compound  system  theory  remark  result
BuNH2 adsorbed on β-Si3N4(0001) with 6.0 F and 6.0 NH per nm²  undissociated, 0.67 molecules/nm²  rev-vdW-DF2//r2SCAN+rVV10  not checked against measurements  adsorption energy (negative if bound) -0.55 eV
NH<sub>3</sub> on clean Ag(111)  undissociated, 0.87 molecules/nm²  rev-vdW-DF2  the same calculation in r2SCAN+rVV10 missed its lab check  adsorption energy (negative if bound) -0.50 eV
pyridine adsorbed on fluorinated rutile TiO2(110), with 5.2 terminal F and 5.2 bridging F per nm²  coverage 0.87 per nm², intact  RPBE-D3//r2SCAN+rVV10  not checked against measurements; depends on the slab's thickness; the surface is metastable, as it has a lower form  adsorption energy (negative if bound) -0.50 eV
NbCl4 adsorbed on Si-terminated NbSi2(10-12)  -  rev-vdW-DF2  this method missed its lab check  adsorption energy (negative if bound) -2.91 eV; formation energy (against Nb(s), HCl(g) and H2(g)) -5.31 eV
HNEtMe adsorbed on Ru(0001), with a quarter layer of O in hcp hollows (2×2)  undissociated, 0.99 molecules/nm²  vdW-DF2  not checked against measurements  adsorption energy (negative if bound) -1.16 eV
CoCp(CO)2 adsorbed on fluorinated α-Al2O3(0001), with 15.3 bridging F per nm²  undissociated, 0.73 molecules/nm²  rev-vdW-DF2//r2SCAN+rVV10  not checked against measurements  adsorption energy (negative if bound) -0.39 eV
SiH<sub>4</sub> on a 2×2 GaAs(100) surface terminated in As dimers, one H per dimer  undissociated, 0.78 molecules/nm²  rev-vdW-DF2//r2SCAN+rVV10  not checked against measurements  adsorption energy (negative if bound) -0.23 eV
ZnEt2 adsorbed on bare monoclinic ZrO2(-111)  coverage 0.75 per nm², intact  rev-vdW-DF2//r2SCAN+rVV10  not checked against measurements  adsorption energy (negative if bound) -1.09 eV